Simulation summary

| crystal | space group | system | functional | remark | ordinary RH (B ∥ a, B → 0, 295 K) [×10⁻¹⁰ m³/C] | ordinary Hall coefficient for B ∥ b and ωcτ ≪ 1 at 295 K (RH < 0 for electrons) [×10⁻¹⁰ m³/C] | ordinary weak-field Hall coefficient at 295 K with the field along the c axis (negative for electron-like carriers) [×10⁻¹⁰ m³/C] | ordinary RH at 295 K (low-field limit, directional average, negative if electron-like) [×10⁻¹⁰ m³/C] |
|---|---|---|---|---|---|---|---|---|
| BaPd4B | Pnma | r2SCAN structure, axes b < a < c | r2SCAN + Boltzmann transport with a constant mean free path | this method missed its lab check; the mean Hall coefficient's sign depends on the scattering that is assumed; the bands' parts of the mean Hall coefficient nearly cancel, so unequal scattering could change even its sign; so anisotropic that a polycrystal's value can lie far from the mean | 15.5 | -3.52 | -8.53 | 1.14 |